Calculated properties

compound  symmetry  functional  ε_1 at 633 nm  imaginary part of the dielectric constant at a wavelength of 633 nm
GaAu3Ba  P4/nmm  DFT-r2SCAN  -0.40  11
La8GeSb3Te4  R-3m  r2SCAN+rVV10  8.2  5.5
In3Ir2Ba  Cmcm  DFT-r2SCAN  -1.6  10
GaAl  I41/amd  DFT-r2SCAN  -65  26